Calculated properties

formula & symmetry & case & method & remark & result & experiment \\
\hline
skutterudite CoSb$_3$ & - & under 1 GPa pressure & DFT-PBEsol & without LO-TO splitting & maximum zone-center phonon frequency (no LO-TO splitting) 281 cm⁻¹ & CoSb3 (skutterudite, Im-3) at ambient pressure: highest zone-centre phonon 275 cm⁻¹ (highest infrared-active F_u mode, far-infrared spectroscopy) \\
S$_3$Se$_3$Sn$_4$Zn$_2$ & P3m1 & - & DFT-PBEsol & - & ΔE$_f$ -0.38 eV per atom & - \\
BaCdBiH & P3m1 & - & DFT-PBEsol & - & ΔE$_f$ -0.57 eV per atom & - \\
Cu$_3$Ti & Fm$\bar{3}$m & - & HSE12s & - & B$_0$ 133 GPa & - \\